Calculated properties

Calculations on the reaction Al* + 3 F* + 2 Al(CH3)3(g) → Al vacancy + 3 AlF(CH3)2(g) at a top Al atom (originally bonded to 5 F) on α-AlF3(01-12) at its fivefold site (1.92 nm² cell) with rev-vdW-DF2//r2SCAN+rVV10 (remark: r2SCAN+rVV10 missed its lab check on which materials etch) yield an overall reaction energy per atom removed of 4.18 eV.